Calculated properties

1. hexagonal InGaO3 (P63/mmc): DFT (r2SCAN) dimensionless Fröhlich parameter α (electrons) 1.05, large electron polaron binding energy 74.7 meV, Fröhlich polaron coupling constant αh of valence-band holes 3.40, large hole polaron binding energy 253.6 meV, average LO phonon energy 70 meV, clamped-ion dielectric constant ε∞ for polaron modeling 4.09
2. monoclinic Mg8H15F (Cm, No. 8): hybrid DFT (HSE06) calculated electronic band gap 5.6 eV